orthorhombic ZnPd3F8 [Cmmm]
functional: r²SCAN+rVV10
D_calc: 5.60 g/cm³
decomposition energy (negative if stable): 27 meV per atom
atomization energy per atom: 3.54 eV atom⁻¹